DFT results

According to scalar-relativistic r²SCAN, the silicon–titanium neutral-atom pair in isolation (lowest-energy electronic solution found) has an excitation energy from the lowest to the next electron configuration found at 1.5 Å of 0.30 eV, an excitation energy from the lowest to the next electron configuration found at 1.6 Å of 0.44 eV, an excitation energy from the lowest to the next electron configuration found at 1.8 Å of 0.38 eV and an excitation energy from the lowest to the next electron configuration found at 2 Å of 0.02 eV.
According to scalar-relativistic r²SCAN, the potassium–zirconium neutral-atom pair in isolation (lowest-energy electronic solution found) has an excitation energy from the lowest to the next electron configuration found at 1.3 Å of 0.12 eV, an excitation energy from the lowest to the next electron configuration found at 1.4 Å of 0.16 eV, an excitation energy from the lowest to the next electron configuration found at 1.5 Å of 0.39 eV, an excitation energy from the lowest to the next electron configuration found at 1.6 Å of 0.46 eV, an excitation energy from the lowest to the next electron configuration found at 1.8 Å of 0.42 eV and an excitation energy from the lowest to the next electron configuration found at 2 Å of 0.35 eV.